Computed values

- BeO_x-layered amorphous SiO$_2$/largely crystalline HfO$_2$ stack at a cation areal density of 10.9×10¹⁴ cm⁻²: r²SCAN with HSE06's opening (remark: a learned potential made the glass; this method failed its lab check) computed E$_g$(slab) 4.935 eV
- amorphous SiO$_2$/largely crystalline HfO$_2$ stack with an Li–Ba oxide layer, 75% Li and 25% Ba: r²SCAN with HSE06's opening (remark: a learned potential made the glass) computed E$_g$(slab) 4.896 eV
- amorphous SiO$_2$/largely crystalline HfO$_2$ stack with an La–Pr oxide layer, 50% La and 50% Pr: r²SCAN with HSE06's opening (remark: a learned potential made the glass; 4f levels left out) computed E$_g$(slab) 4.940 eV
- amorphous SiO$_2$/largely crystalline HfO$_2$ stack with an Ge–Ba oxide layer, 75% Ge and 25% Ba: r²SCAN with HSE06's opening (remark: a learned potential made the glass) computed E$_g$(slab) 4.670 eV
- amorphous SiO$_2$/largely crystalline HfO$_2$ stack with an Na–Mo oxide layer, 75% Na and 25% Mo: r²SCAN with HSE06's opening (remark: a learned potential made the glass) computed E$_g$(slab) 3.611 eV
- SiO$_2$(amorphous)/HfO$_2$(largely crystalline) with a layer of 50% Al–50% Ta mixed oxide containing 10.9×10¹⁴ cations/cm²: r²SCAN with HSE06's opening (remark: a learned potential made the glass; this method failed its lab check) computed E$_g$(slab) 4.737 eV
- SiO$_2$(amorphous)/HfO$_2$(largely crystalline) with a layer of CeO_x: r²SCAN with HSE06's opening (remark: a learned potential made the glass) computed E$_g$(slab) 2.709 eV
- amorphous SiO2/largely crystalline HfO2 with an oxide layer of 75% Ra and 25% Dy: r²SCAN with HSE06's opening (remark: a learned potential made the glass; 4f levels left out) computed E$_g$(slab) 4.556 eV
- amorphous SiO$_2$/largely crystalline HfO$_2$ stack with an Sr–Li oxide layer, 75% Sr and 25% Li: r²SCAN with HSE06's opening (remark: a learned potential made the glass) computed E$_g$(slab) 4.867 eV
- amorphous SiO2/largely crystalline HfO2 with an oxide layer of 75% Gd and 25% B: r²SCAN with HSE06's opening (remark: a learned potential made the glass; 4f levels left out) computed E$_g$(slab) 4.929 eV
- SiO$_2$(amorphous)/HfO$_2$(largely crystalline) with a layer of 50% Nd–50% U mixed oxide containing 3.6×10¹⁴ cations/cm²: r²SCAN with HSE06's opening (remark: a learned potential made the glass; this method failed its lab check; 4f levels left out) computed E$_g$(slab) 2.939 eV
- GaO_x-layered amorphous SiO$_2$/largely crystalline HfO$_2$ stack at a cation areal density of 3.6×10¹⁴ cm⁻²: r²SCAN with HSE06's opening (remark: a learned potential made the glass; this method failed its lab check) computed E$_g$(slab) 4.979 eV
- amorphous SiO2/largely crystalline HfO2 with an oxide layer of 50% Mg and 50% Y: r²SCAN with HSE06's opening (remark: a learned potential made the glass) computed E$_g$(slab) 4.979 eV
- amorphous SiO2/largely crystalline HfO2 with an oxide layer of 75% Sr and 25% Sn: r²SCAN with HSE06's opening (remark: a learned potential made the glass) computed E$_g$(slab) 4.244 eV
- ScO_x-layered amorphous SiO$_2$/largely crystalline HfO$_2$ stack at a cation areal density of 10.9×10¹⁴ cm⁻²: r²SCAN with HSE06's opening (remark: a learned potential made the glass; this method failed its lab check) computed E$_g$(slab) 4.984 eV
- amorphous SiO$_2$/largely crystalline HfO$_2$ stack with an Cs–Pb oxide layer, 75% Cs and 25% Pb: r²SCAN with HSE06's opening (remark: a learned potential made the glass) computed E$_g$(slab) 3.667 eV